Computed values

| Formula | Symmetry | System | Theory | Remark | Ordinary Hall coefficient R0 in the weak-field limit at 295 K (negative for electron-like carriers) [×10⁻¹⁰ m³/C] |
|---|---|---|---|---|---|
| BaIrP | P2_13, No. 198 | r²SCAN geometry | r2SCAN+SOC + Boltzmann transport with a constant relaxation time | the same calculation in r2SCAN missed its lab check on Hall coefficients for a constant mean free path | 9.91 |